Computed values

InB5N2Sb4 (P3m1) was studied in DFT-PBEsol, where its formation energy per atom equals 0.46 eV/atom.